compound  space group  system  functional  remark  result
(31-42) twin interface in hcp Ti  -  -  r²SCAN  may depend on the cell's size  minimum Ti–Ti separation 2.54 Å
methylated silica glass (SiCOH) with equal numbers of methyl groups and Si atoms (simulation cell Si22C22O33H66)  -  reaction Si-CH3 + H2O → Si-OH + CH4 of one molecule with one Si-CH3 bond, at one 1.83 Å bond picked for a low product, with the attacked Si bonded to 3 O and 1 C, and the leaving C to 3 H and 1 Si at angles of 108°, 111° and 113° to the bond, with the molecule beside it, before it reacts  r²SCAN+rVV10  the glass is a bond-switching model  Bader charge on the attacked Si atom 3.16 e; atoms-in-molecules (AIM) net charge of the leaving carbon -0.78 e; Bader charge q of the O from the incoming molecule -1.30 e; Bader charge q(H) of the transferred atom 0.62 e
3C-SiC  F-43m  Ca interstitial, in the lowest form on its migration path  GGA-PBEsol  a rival form or path lies close; not checked against measurements  lowest eigenvalue of the elastic dipole tensor in charge state +2, with the Fermi level at the VBM (positive for lattice expansion) 19.6 eV; elastic dipole P_mid (intermediate eigenvalue, positive for outward expansion of the crystal), charge +2, EF = VBM 29.9 eV; largest principal value of the elastic dipole tensor in charge state +2 with the Fermi level at the VBM (positive for lattice expansion) 36.2 eV
(100) PtAl2 surface  Fm-3m  outer planes as cut: Pt/Al2/Pt/Al2 at depths of 0.0/1.5/3.0/4.4 Å  rev-vdW-DF2  not checked against measurements  work function φ 4.67 eV
gas-phase oxidative-addition pathway from MoBr4 + Si2H6 to Mo(SiH3)2Br4  -  -  PW6B95-D3(BJ)//ωB97X-D3(BJ)  the same calculation in ωB97M-V missed its lab check on transition metals' reaction enthalpies  enthalpy of reaction at 298 K 86.6 kJ/mol
reaction Ru(cymene)(chd)* → Ru(cyclo[C(C(CH3)2)CHCHC(CH3)CHCH])(chd)* + H* on Ru(0001) precovered with 3.8 NH per nm²  -  1.59 nm² cell, chd: 1,3-cyclohexadiene, cymene: p-cymene  r²SCAN+rVV10//rev-vdW-DF2  the same calculation in rev-vdW-DF2 missed its lab check on clean surfaces' barriers; the barrier may be too high, as the path starts above the reactants' lowest state  Ea from the adsorbed reactant 0.38 eV
underdense amorphous InGaZnO4 of density 5.53 g/cm³  -  O atom (bonded to 1 Ga and 2 Zn; to 1 Ga and 3 Zn without the defect; 1.60 Å from the defect) at interstitial H (charge -1; as a hydroxyl; nearest metals Ga at 2.2 Å, Zn at 2.4 Å, In at 2.7 Å, Ga at 2.8 Å and Zn at 2.9 Å)  HSE06 on r²SCAN geometries  such values missed their lab check; a learned potential made the glass; metals trap two of the electrons, and in HSE06 such forms are almost never as stable as charge +1; includes a lasting rearrangement of the glass  C_Q (e²qQ/h) of ¹⁷O -2.95 MHz
clean W(110)  -  bis(ethylbenzene)molybdenum adsorbed on a full inhibitor layer of trimethoxy(propyl)silane (bound by Si(nPr)(OMe)3 → SiC5H13O2* + CH2O* + ½ H2; 2.0 per nm²), less one molecule per cell,, 1.48 nm² cell  r²SCAN+rVV10  not checked against measurements; the reference layer relaxed to a lower form  E_ads of the molecule (negative = bound) -1.76 eV